First-principles data

Calculations on a free-standing (111) slab of polar orthorhombic (Pca21) Hf0.5Zr0.5O2 with 5 cation layers (c-axis polarization, alternating hafnium and zirconium planes, HF uptake of 4 per 45 Å² per side) with LDA on r²SCAN+rVV10 geometries (remark: not checked against measurements; some molecules are loosely bound and turn easily; sensitive to the arrangement of H) yield a vacuum level difference between the polar faces (positive minus negative) of -2.32 eV.